First-principles data

HSE06 predicts that Rh9WCr2 in P-3m1 has a calculated band gap Eg of 0.0 eV.